First-principles data

[ωB97X] chalcopyrite MgSiP2 (I-42d), Pd atom occupying a Si lattice site, 1 in 16: net μ_spin per cell = 2 Bohr magnetons, largest local magnetic moment (spin contribution) = 0.469 Bohr magnetons
[PBEsol] LiTiIrSi (F-43m), neutral Si vacancy, 64-atom cell: net μ_spin per cell = 2 Bohr magnetons, largest local magnetic moment (spin contribution) = 0.131 Bohr magnetons
[HISS] PdSn, (110)-oriented slab, about 10 Å thick: E_vac − E_F = 4.56 eV
[HSE06] Ag2Cu3 (R-3m), (10-11) face, 9.4 Å film (remark: doubtful: it includes the strain energy of another functional's geometry): specific surface energy = 0.97 J m-2
[rVV10] Sb2Se3 (P21/c), nanosheet, 2 layers: directional harmonic mean hole mass ⟨1/m_h*⟩⁻¹ = 0.399 mₑ
[r2SCAN+rVV10] MnCo5Al4 (P4/mmm), neutral Al vacancy (site 1 of 2), 40-atom cell, from the pure elements: formation energy E_f = 4.10 eV
[rVV10] Bi8Te3 (R-3m): lattice constant a = 4.578 Å, unit cell dimension c = 66.78 Å
[HSE06] RbK4CuO2Se (P4/mmm), Cs atom occupying a Rb lattice site, 1 in 4: calculated HOMO-LUMO gap = 2.602 eV